rhombohedral Na₆IrO₆ (space group R3̄, no. 148) was studied in r2SCAN, where its Na-site V_zz equals -1.93 ×10²¹ V/m², its η of the EFG at Na equals 0.70, its modulus of the sodium nuclear quadrupole coupling e²Qq/h equals 4.86 MHz, its highest Na NQR frequency equals 2.62 MHz, its O-site V_zz equals 9.09 ×10²¹ V/m² and its η of the EFG at O equals 0.12.
Within r²SCAN+U, triclinic Ac₂FePuO₈ (space group P1̄, no. 2) is found to have a Fe atomic magnetic moment μ(Fe) of 2.57 Bohr magnetons and a Pu atomic magnetic moment μ(Pu) of 1.03 Bohr magnetons.